First-principles data

Within DFT-LDA, Al₃Co₂Cu (I4/mmm, #139) is found to have a formation energy from the elements of -0.53 eV atom⁻¹. Within SCAN+rVV10, VHfTaO6 (P42nm) (remark: doubtful: it includes the strain energy of another functional's geometry) is found to have a formation energy from the elements of -3.30 eV atom⁻¹. When FeB (Pnma) is measured, the density is 6.75 g/cm³. Within r2SCAN meta-GGA, FeB (iron monoboride) (P6̄m2, #187) is found to have a ρ_calc of 6.902 g/cm^3, a mean nearest-neighbor separation of 2.024 Å, a lattice constant a of 2.632 Å, a c of 2.673 Å and a mean Fe-site bond distance (CN = 6) of 2.024 Å. CrFe₂NZn (P4/mmm, #123) was studied in DFT (PBEsol) (remark: doubtful), where its stiffness matrix element C11 equals 381.1 GPa, its stiffness matrix element C12 equals 72.84 GPa, its Voigt-Reuss-Hill Poisson ratio ν_VRH equals 0.238 and its speed of sound (longitudinal, polycrystalline) equals 6.976 km/s. Within vdW-DF-C09, TiRu6Al (Pmm2) is found to have a density of electronic states g(E) within roughly 0.2 eV on either side of the Fermi level of 0.973 states/eV per atom. Zn₂P₂O₇ (dizinc pyrophosphate) (P2₁/c, #14) was studied in r2SCAN meta-GGA, where its mean Zn-site bond distance (CN = 6) equals 2.143 Å. InPd₃ (Pm3̄m, #221) ((110)-plane biaxial strain: +1.2%) was studied in DFT-LDA, where its density of electronic states g(E) within roughly 0.2 eV on either side of the Fermi level equals 0.777 states/eV per atom, its average electron speed at the Fermi level equals 3.653 10⁵ m/s, its energy difference ΔE with respect to the unstrained lattice equals 3.447 meV per atom and its mean in-plane stress (negative in compression) equals 3.120 GPa. Y2GaAl (P4/mmm) was studied in DFT (PBEsol), where its formation energy from the elements equals -0.53 eV atom⁻¹. BeSeTe₂Zn₂ (Imm2, #44) was studied in SevenNet-0+D3(BJ) (machine-learned potential), where its G_Hill equals 14.94 GPa, its Young's modulus (Voigt–Reuss–Hill average) equals 40.97 GPa, its Voigt-Reuss-Hill Poisson ratio ν_VRH equals 0.371, its speed of sound (longitudinal, polycrystalline) equals 3.643 km/s, its shear sound speed (polycrystalline) equals 1.649 km/s and its ΘD (elastic) equals 192.2 K. Within DFT (PBEsol), CrCu₂GeSe₄ (I4̄2m, #121) ((001)-plane biaxial strain: +3%) is found to have a magnetization M of 0.50 Bohr magnetons per atom. AgSe₂Sm (R3̄m, #166) (lattice fixed to that of NaSmSe₂) was studied in DFT (PBEsol), where its magnetization M equals 1.25 Bohr magnetons per atom. SrHfP2O8 (P-3m1) was studied in WC, where its calculated minimum direct band gap equals 4.418 eV. F₆HfLiRb (P312, #149) was studied in r2SCANh, where its calculated E_gap equals 9.29 eV. NaSe₂Sm (R3̄m, #166) was studied in r2SCAN meta-GGA, where its average volume per atom equals 26.9 Å^3/atom. Within DFT (PBEsol), As₂CCu₆ (P3̄1m, #162) (under 10 GPa pressure) is found to have a density of electronic states g(E) within roughly 0.2 eV on either side of the Fermi level of 0.165 states/eV per atom. Al₂AuGeSr (I4mm, #107) (under 1.5 GPa pressure) was studied in LDA (VWN), where its density of electronic states g(E) within roughly 0.2 eV on either side of the Fermi level equals 0.255 states/eV per atom. Within DFT (PBEsol), IrAsTe (Pca21) (-1.5% uniaxial strain along [010]) is found to have a hole effective mass (harmonic mean over directions) of 0.330 m₀, a median of the energy distribution of optical transitions of 3.387 eV, an energy difference ΔE with respect to the unstrained lattice of 4.127 meV per atom and a uniaxial stress (+ tensile, − compressive) of -4.500 GPa. Within r2SCAN meta-GGA, Sn (Cmcm) (remark: doubtful: it relaxed to a cell whose proportions differ from the given one's by over 8%) is found to have a density of electronic states g(E) within roughly 0.4 eV on either side of the Fermi level of 0.537 states/eV per atom. Within DFT (PBEsol), C₃Ga₃Lu (Cc, #9) is found to have a calculated minimum direct band gap of 0.520 eV. MoRh₆Ti₈W (I4/mmm, #139) was studied in vdW-DF3-opt1, where its average volume per atom equals 14.8 Å^3/atom. Measurements on unstrained GeMn3 (D0_22, I4/mmm) find a saturation moment per atom of 0.23 μB (298 K, composition Mn3.4Ge). hexagonal GeMn₃ (P6₃/mmc, #194) (uniaxial strain ε = +0.75% along [0001]) was studied in DFT (PBEsol), where its magnetization M equals 1.12 Bohr magnetons per atom. Within BEEF-vdW, SrPtAl (P213) is found to have a calculated E_gap of 0.00 eV. Within MACE-MPA-0 (machine-learned potential), As₄BeHgSi₂ (I4̄, #82) is found to have a formation energy from the elements of -0.06 eV atom⁻¹. Within PET-OMat-S (machine-learned potential), ordered LuTe₀.₅S₀.₅ (R3̄m, #166) is found to have a stiffness matrix element C44 of 57.29 GPa, a Voigt-Reuss-Hill Poisson ratio ν_VRH of 0.304, a speed of sound (longitudinal, polycrystalline) of 3.748 km/s, a shear sound speed (polycrystalline) of 1.987 km/s and a ΘD (elastic) of 231.2 K.